Calculated properties

According to PET-OMAD-S (machine-learned potential), Pb3SnS2Se2 (space group Pmmm) has a shear modulus (Hill average) of 24.09 GPa, a Young's modulus (Hill average) of 62.64 GPa, a Poisson's ratio (Hill average) of 0.300, a longitudinal speed of sound in a polycrystal of 3.352 km/s, a transverse speed of sound in a polycrystal of 1.791 km/s and an elastic Debye temperature of 199.5 K. At the PET-MAD-S 1.6 (machine-learned potential) level, orthorhombic In₂Ga₂N₃As (space group Pmm2) shows a shear modulus (Hill average) of 56.23 GPa and a Young's modulus (Hill average) of 146.2 GPa. According to MACE-MPA-0+D3(BJ) (machine-learned potential), monoclinic As₂S₃ (space group C2/m) has a shear modulus (Hill average) of 12.67 GPa, a Young's modulus (Hill average) of 32.54 GPa and a Poisson's ratio (Hill average) of 0.284. Experiment gives As2S3 (amorphous) a shear modulus of 6.24 GPa (glass, listed for glass transition range) and a Poisson's ratio of 0.31. Experiment gives As2S3 (amorphous, glass) a Young's modulus of 15.8 GPa. According to PET-OMAD-S (machine-learned potential), monoclinic Sn₃Si₃C₄Ge₂ (space group Cm) has a shear modulus (Hill average) of 37.12 GPa and a Young's modulus (Hill average) of 100.7 GPa.